Computed values

- U$_{2}$CoS$_{5}$ (No. 15), +1.5% biaxial strain in the (001) plane: r2SCAN net moment 0.6 μB per atom
- MoCo$_{4}$Pt (No. 216), +3% biaxial strain in the (001) plane: PBEsol volume 12 Å³ per atom